1. Cu1 O2 Sn1 (P4mm, tetragonal), nanosheet, 3 layers thick: rVV10 (remark: doubtful) vacuum work function 5.43 eV
2. Bi3 Sb1 Te6 (Pm, monoclinic), nanosheet, layer count 1: DFT-LDA conduction band minimum below the vacuum level 3.88 eV